{"compound": "WCrAl intermetallic", "space_group": "Pnma", "method": "DFT-r2SCAN", "largest spin moment within a sphere [μB]": 1.71, "best other order less best altermagnet [meV per magnetic atom]": -208}